Computed values

RPBE + transition-state theory with r2SCAN vibrations predicts that the Si vacancy on Si-terminated C11b WSi2(101) (ideal cut, lowest-energy termination) (remark: the same calculation in r2SCAN missed its lab check on pure metals' adatoms; this ideal face wouldn't be stable in equilibrium; may not be converged with the cell's size) has a lg(δD) for surface mass transport parallel to [010], δD in cm³/s, T = 100 °C, stoichiometric crystal of -49.1, a lg(δD) for surface mass transport parallel to [010], δD in cm³/s, T = 300 °C, stoichiometric crystal of -35.0 and a lg(δD) for surface mass transport parallel to [010], δD in cm³/s, T = 400 °C, stoichiometric crystal of -31.1.